Simulation summary

Q: What does PBEsol give for CuLi4Si (P4/mmm, tetragonal) (remark: without LO-TO splitting)?
A: The ω_max(Γ) is 382 cm⁻¹.

Task: estimate the PBEsol result for chalcopyrite cadmium silicon diphosphide (pressure: 2 GPa) (remark: without LO-TO splitting).
Answer: ω_max(Γ) 493 cm⁻¹

Q: What does r²SCAN give for HgSr2O2Cl2 (C2/m, monoclinic) (remark: without LO-TO splitting)?
A: The ω_max(Γ) is 611 cm⁻¹.

Task: estimate the r²SCAN result for Al8Rh3Ni (Pm-3m, cubic) (remark: without LO-TO splitting).
Answer: ω_max(Γ) 342 cm⁻¹

Q: What does r²SCAN give for SnIn4O8 (C2/m, monoclinic) (-2.4% axial strain along [001] at fixed cross-section) (remark: without LO-TO splitting)?
A: The ω_max(Γ) is 734 cm⁻¹.

Task: estimate the HSEsol result for CuAu2Pt3 (P-3m1, trigonal) (-1.5% strain applied along the [1-100] axis) (remark: without LO-TO splitting).
Answer: ω_max(Γ) 242 cm⁻¹

Q: What does BEEF-vdW give for Rh3Hf2Y (P4/mmm, tetragonal) (remark: without LO-TO splitting)?
A: The ω_max(Γ) is 168 cm⁻¹.

Q: What does r²SCAN give for Ag2RhMg3 (P4/mmm, tetragonal) (remark: without LO-TO splitting)?
A: The ω_max(Γ) is 312 cm⁻¹.

Q: What does r²SCAN give for ordered ZnS0.25Se0.75 (Cm, monoclinic) ((001) biaxial strain, ε = -0.5%) (remark: without LO-TO splitting)?
A: The ω_max(Γ) is 303 cm⁻¹.

Task: estimate the r²SCAN result for cubic Laves phase Ni2La (remark: without LO-TO splitting).
Answer: ω_max(Γ) 214 cm⁻¹

Q: What does PET-OMAD-S+D3(BJ) (machine-learned potential) give for ordered Mg0.5Cd0.25Zn0.25S (I-42m, tetragonal) (remark: without LO-TO splitting)?
A: The ω_max(Γ) is 365 cm⁻¹.

Q: What does r²SCAN give for BiLuO3 (R-3, rhombohedral) (pressure: 2 GPa) (remark: without LO-TO splitting)?
A: The ω_max(Γ) is 578 cm⁻¹.

Task: estimate the MACE-MPA-0 (machine-learned potential) result for ordered Sr2LaAl0.5In0.5O (I4/mmm, tetragonal) (remark: without LO-TO splitting).
Answer: ω_max(Γ) 272 cm⁻¹

Q: What does r²SCAN give for Sr6STeSe4 (C2/m, monoclinic) (lattice parameters set to Ba6STeSe4 values) (remark: without LO-TO splitting)?
A: The ω_max(Γ) is 157 cm⁻¹.

Task: estimate the LDA result for Pb4CGe3 (P3m1) (remark: without LO-TO splitting).
Answer: ω_max(Γ) 489 cm⁻¹

Q: What does MACE-MPA-0 (machine-learned potential) give for BiTa2Li3O9 (P-3m1, trigonal) (remark: without LO-TO splitting)?
A: The ω_max(Γ) is 883 cm⁻¹.

Q: What does PBEsol give for SnGa2Ni2 (P-3m1, trigonal) (remark: without LO-TO splitting)?
A: The ω_max(Γ) is 267 cm⁻¹.

Task: estimate the r2SCAN+rVV10 result for MoV2S6 (R-3) (+2.4% uniaxial strain along [11-20], other dimensions held) (remark: without LO-TO splitting).
Answer: ω_max(Γ) 436 cm⁻¹

Q: What does r2SCAN+D3(BJ) give for ZrTe2 (R-3m) (+2.4% uniaxial strain along [11-20]) (remark: without LO-TO splitting)?
A: The ω_max(Γ) is 211 cm⁻¹.

Task: estimate the HSE06 result for SnInMg2Sr (I4mm, tetragonal) ([110], [001] shear strain component = +3.6%) (remark: without LO-TO splitting).
Answer: ω_max(Γ) 234 cm⁻¹

Q: What does r²SCAN give for Ba4Ge3O10 (I4/mmm, tetragonal) (+1.5% axial strain along [110] at fixed cross-section) (remark: without LO-TO splitting)?
A: The ω_max(Γ) is 599 cm⁻¹.

Q: What does SG4 give for SrLiP (P-6m2, hexagonal) ((11-20) biaxial strain, ε = +2.4%) (remark: without LO-TO splitting)?
A: The ω_max(Γ) is 432 cm⁻¹.

Task: estimate the HSE06 result for ZnAg2Hf (Fm-3m, cubic) (remark: without LO-TO splitting).
Answer: ω_max(Γ) 151 cm⁻¹

Task: estimate the PBEsol result for ordered Ge0.5Si0.5C (P-4m2, tetragonal) ((001) biaxial strain, ε = -1.2%) (remark: without LO-TO splitting).
Answer: ω_max(Γ) 797 cm⁻¹